Calculated properties

unsupported 6-cation-layer (010) slab cleaved from ferroelectric o-ZrO2 (Pca21), P ∥ c, 1 H2O(ads) per face, 27 Å² cell by r2SCAN on r2SCAN+rVV10 geometries (remark: not checked against measurements) → energy with respect to the bulk monoclinic (P21/c) phase and isolated H2O at 0 K 269.8 meV per cation, total energy of the corresponding bulk phase relative to the bulk m-phase (P21/c) 50.0 meV per cation